Computed values

Within GAM, tetragonal PdVW [P4/nmm] (remark: doubtful: the cell and its end members may not have kept one structure) is found to have an energy of mixing from V2Pd and W2Pd in the P4/nmm structure of 50.77 meV/atom.